Simulation summary

- monoclinic Sn3S4 in C2/m: HSE06+D3 ΔEf -0.43 eV per atom
- tetragonal YPtIn5 in P4/mmm, neutral Y vacancy (V_Y): r2SCAN change in net spin moment caused by a single vacancy 0.00 μ_B